We ran phonons alone in PBEsol, at 300 K on rocksalt lutetium monoselenide (No. 225) and found that its 300 K mean free path of conduction electrons is 3.1 nm.